DFT results

We ran r2SCAN+rVV10 on tetrakis(ethylmethylamido)hafnium adsorbed on hydroxylated m-HfO$_{2}$($\bar{1}$11) (2.3 terminal OH/nm², 2.3 bridging OH/nm²) (1.31 nm² cell) and found that its change in the surface-normal dipole moment per cell on adsorption, positive if its positive end is on the vacuum side is 0.32 e Å, its zero-point energy (ZPE) contribution to the adsorption energy is 0.24 eV and its ΔS$_{ads}$^harm at 250 °C, 1 bar is -332 J/(mol K).